HSE gives MgAlPO5 (space group P21/c) (+2.25% shear strain between [010] and [001]) a calculated band gap of 6.97 eV.

HSE06@PBE gives tetragonal InGaAl2N4 (space group P-42m) ((100)-plane biaxial strain: +3%) a calculated band gap of 2.94 eV.

GGA-PBEsol gives monoclinic In2GaAlO6 (space group Cm) a volume of 11.6 Å³ per atom.

GGA-PBE gives monoclinic Zn6WTeN8 (space group Pm) (-2.4% uniaxial deformation along [001]) a volume of 12.8 Å³ per atom.

GGA-PBE predicts that Cs2CuBiBr6 (space group P4/mmm) has a volume of 36.8 Å³ per atom.

GGA-PBEsol gives O3-type NaCrO2 (remark: not the ground state; without LO-TO splitting) a highest zone-center phonon frequency of 550 cm⁻¹.

PW91 predicts that tetragonal La2FeAl8 (space group P4/mmm) has a calculated band gap of 0.00 eV.

HSEsol predicts that a sheet of PbSe has a calculated smallest direct gap of 1.768 eV.

DFT-LDA predicts that La2ScAlO6 (space group R-3) (remark: doubtful) has a mean electron effective mass of 2.34 electron masses.

GGA-PBEsol predicts that monoclinic ThTi2O6 (space group C2/c) (+0.5% uniaxial deformation along [010]) has a mean electron effective mass of 2.80 electron masses.

revTPSS gives Ba2ZrTiO6 (space group P4/mmm) a calculated smallest direct gap of 2.067 eV.

HSE06@PBE predicts that β-GeBr4 ((001)-plane biaxial strain: +3%) has a calculated band gap of 4.18 eV.

HSE06@PBE predicts that trigonal kalsilite (KAlSiO4) (-3% biaxial strain in (0001), no Poisson relaxation) has a calculated band gap of 6.55 eV.

GGA-PBE predicts that rhombohedral Li2NbTaSe6 (space group R-3) (remark: doubtful: it includes the strain energy of another functional's geometry) has a formation energy of -0.75 eV per atom.

PBE+U predicts that rutile MnF2 (space group P42/mnm) has a net magnetic moment of 0.00 μB per atom.

GGA-PBE predicts that monoclinic W2HfSi6 (space group C2/m) has a calculated band gap of 0.00 eV.

MACE-MPA-0+D3(BJ) (machine-learned potential) gives orthorhombic Mg2Zn3O5 (space group Imm2) ((010)-plane biaxial strain: +1%) a volume of 12.2 Å³ per atom.

r²SCAN predicts that monoclinic Ag3PbP7 (space group P21/m) has a hole mass (harmonic mean over directions) of 0.575 m_e.

GGA-PBEsol gives tetragonal SbO2 (space group I41/amd) a density of 5.483 g/cm³, a mean distance to the nearest neighbour of 2.139 Å, a lattice constant a of 4.119 Å, a lattice constant c of 10.98 Å and a shortest distance from Sb to another atom of 2.139 Å. As measured, SbO2 (phase not stated) has a density of 6.641 g/cm³ (powder, specific gravity, heated at 740-830 C for 21 h).

MACE-MPA-0 (machine-learned potential) gives Mn6Zn2BN (space group P4/mmm) a formation energy of -0.15 eV per atom.

Stillinger-Weber (force field) predicts that tetragonal Zn2TeSe (space group P-4m2) ((100)-plane biaxial strain: +0.5%) has an energy relative to the unstrained cell of 0.518 meV/atom and a mean in-plane stress, positive in tension of 0.591 GPa.

PBE+D3(BJ) predicts that a sheet of Ga4N3Cl3 (εxx = +2%, other strain components zero, x ∥ shortest lattice vector) has a mean electron effective mass of 0.33 electron masses.

MACE-MPA-0 (machine-learned potential) predicts that tetragonal BaNi2PbSi (space group I4mm) (remark: without LO-TO splitting) has a highest zone-center phonon frequency of 327 cm⁻¹.

r2SCAN+rVV10 predicts that Ta2WCN2 (space group Pm) (+2.4% uniaxial strain along [001]) has a density of states within about 0.2 eV of the Fermi level of 0.134 states/eV per atom.